Simulation summary

compound	space group	system	functional	remark	result
MgYPd2	P4/mmm	neutral point defect V_Mg, 32-atom cell	OFR2	-	density of states within about 0.4 eV of the Fermi level 0.416 states/eV per atom
Sc3Ir3BGe2	P31m	-	r²SCAN-L	-	density of states within about 0.4 eV of the Fermi level 0.305 states/eV per atom
inverse trirutile WV2O6	-	point defect Cd_W, 1 in 4	AM05	-	density of states within about 0.4 eV of the Fermi level 0.507 states/eV per atom; spin polarisation near the Fermi level 60.31 %; net spin moment of the cell 11.53 μB; largest spin moment on one atom 1.396 μB
BeAg2SnTe4	I-42m	Pb substituting for Ag, 1 in 8	DFT (LDA)	doubtful: the average over energy may be far from the value at the Fermi level itself, and can even change the other way	density of states within about 0.4 eV of the Fermi level 0.316 states/eV per atom
Mg3La2Zn3	R3m	neutral point defect La_Mg (next to 4 La, 4 Mg and 6 Zn), 32-atom cell	PBEsol+D3(BJ)	-	density of states within about 0.4 eV of the Fermi level 0.528 states/eV per atom
Sr3PtSn3	P-1	Sb substituting for Sn (next to 1 Pt and 1 Sn), 1 in 12	DFT-PBEsol	-	density of states within about 0.4 eV of the Fermi level 0.439 states/eV per atom
Hf4ZnN2S	P-6m2	neutral N interstitial, 32-atom cell	DFT (LDA)	-	density of states within about 0.4 eV of the Fermi level 0.311 states/eV per atom
WRu3Si2	P4/mmm	neutral point defect V_W, 24-atom cell	DFT-r2SCAN	-	density of states within about 0.4 eV of the Fermi level 0.432 states/eV per atom